* ScIn<sub>2</sub>Se<sub>2</sub>S<sub>2</sub> [C2/m], without spin polarization: r2SCAN+rVV10 mass density 4.81 g/cm^3, cohesive energy 4.14 eV atom⁻¹
* HfZr3N2 [P-3m1]: r²SCAN mass density 8.24 g/cm^3, decomposition energy ΔE<sub>d</sub> (compound minus competing phases) 29 meV per atom, cohesive energy 6.85 eV atom⁻¹, electronic DOS g(E<sub>F</sub>) 0.68 per eV per atom
* Y2Si3 [Imm2]: r²SCAN mass density 4.05 g/cm^3, decomposition energy ΔE<sub>d</sub> (compound minus competing phases) 88 meV per atom, electronic DOS g(E<sub>F</sub>) 0.26 per eV per atom
* Cd<sub>2</sub>CP<sub>2</sub>O<sub>6</sub>Cl<sub>2</sub>·5H<sub>2</sub>O [P-1]: r2SCAN+rVV10 mass density 3.03 g/cm^3, decomposition energy ΔE<sub>d</sub> (compound minus competing phases) 144 meV per atom, cohesive energy 3.99 eV atom⁻¹
* MnSc<sub>4</sub>Se<sub>7</sub> [Cm]: r²SCAN mass density 4.95 g/cm^3, decomposition energy ΔE<sub>d</sub> (compound minus competing phases) 89 meV per atom, cohesive energy 4.80 eV atom⁻¹
* V<sub>3</sub>N<sub>2</sub> [Pmn2<sub>1</sub>]: r²SCAN mass density 6.18 g/cm^3, decomposition energy ΔE<sub>d</sub> (compound minus competing phases) 79 meV per atom, cohesive energy 5.84 eV atom⁻¹, electronic DOS g(E<sub>F</sub>) 0.50 per eV per atom
* Sb2O(SO4)(TeO3) [P-1]: r²SCAN mass density 4.78 g/cm^3, decomposition energy ΔE<sub>d</sub> (compound minus competing phases) -11 meV per atom, cohesive energy 4.11 eV atom⁻¹
* Sr<sub>2</sub>LaCu<sub>4</sub>O<sub>8</sub> [Cmmm]: r²SCAN mass density 5.85 g/cm^3, decomposition energy ΔE<sub>d</sub> (compound minus competing phases) 23 meV per atom, cohesive energy 4.93 eV atom⁻¹, electronic DOS g(E<sub>F</sub>) 0.15 per eV per atom
* KGdCuO<sub>3</sub> [C2/m]: r2SCAN+U mass density 5.92 g/cm^3, decomposition energy ΔE<sub>d</sub> (compound minus competing phases) -16 meV per atom
* Ca<sub>3</sub>RuO<sub>6</sub> [R-3]: r²SCAN mass density 3.86 g/cm^3, decomposition energy ΔE<sub>d</sub> (compound minus competing phases) 10 meV per atom, cohesive energy 5.37 eV atom⁻¹, electronic DOS g(E<sub>F</sub>) 0.48 per eV per atom
* CdPb<sub>2</sub>Bi<sub>2</sub> [I4/mmm]: r2SCAN+rVV10 mass density 8.74 g/cm^3, decomposition energy ΔE<sub>d</sub> (compound minus competing phases) 221 meV per atom, cohesive energy 2.30 eV atom⁻¹, electronic DOS g(E<sub>F</sub>) 0.36 per eV per atom
* Ta<sub>3</sub>B<sub>4</sub> [Immm]: r²SCAN mass density 13.49 g/cm^3, decomposition energy ΔE<sub>d</sub> (compound minus competing phases) 0 meV per atom, cohesive energy 7.77 eV atom⁻¹, electronic DOS g(E<sub>F</sub>) 0.24 per eV per atom; vs experimental value: density = 13.5 g/cm³ (D7b, orthorhombic)
* TbAgO<sub>2</sub> [R-3m]: r²SCAN mass density 7.41 g/cm^3, decomposition energy ΔE<sub>d</sub> (compound minus competing phases) 1 meV per atom
* spinel Ge<sub>3</sub>N<sub>4</sub>: r²SCAN mass density 6.56 g/cm^3, decomposition energy ΔE<sub>d</sub> (compound minus competing phases) 108 meV per atom, cohesive energy 4.46 eV atom⁻¹; vs experimental value: density = 6.57 g/cm³ (γ, spinel)
* V<sub>6</sub>NiGe [Pm-3]: r²SCAN mass density 7.03 g/cm^3, decomposition energy ΔE<sub>d</sub> (compound minus competing phases) 32 meV per atom, cohesive energy 4.82 eV atom⁻¹, electronic DOS g(E<sub>F</sub>) 1.00 per eV per atom
* Sr<sub>2</sub>Au<sub>5</sub>Zn<sub>5</sub> [Cmmm]: r²SCAN mass density 10.43 g/cm^3, decomposition energy ΔE<sub>d</sub> (compound minus competing phases) 56 meV per atom, cohesive energy 2.80 eV atom⁻¹, electronic DOS g(E<sub>F</sub>) 0.38 per eV per atom